Simulation summary

1. monoclinic Ga1 S5 Y6 in C2/m, #12: r²SCAN elastic tensor component C44 74.5 GPa, elastic tensor component C55 74.4 GPa, elastic tensor component C66 56.5 GPa, elastic tensor component C15 -23.7 GPa, elastic tensor component C25 23.8 GPa, elastic tensor component C35 0.8 GPa
2. tetragonal Cu1 In3 Y1 in I4mm, #107: r²SCAN elastic tensor component C11 118 GPa, elastic tensor component C12 51.8 GPa, elastic tensor component C13 49.3 GPa, elastic tensor component C33 127 GPa, elastic tensor component C44 36.1 GPa, elastic tensor component C66 40.3 GPa